| Compound | Case | Theory | Remark | H_rel (298 K, separated reactants as zero) [kJ mol⁻¹] |
|---|---|---|---|---|
| reactant complex of the gas-phase abstraction Pt(MeCp)(CH3)3 + OH → Pt(cyclo[C(CH2)CHCHCHCH])(CH3)3 + H2O | doublet | PW6B95-D3(BJ)//ωB97X-D3(BJ) | not checked against measurements | -20.5 |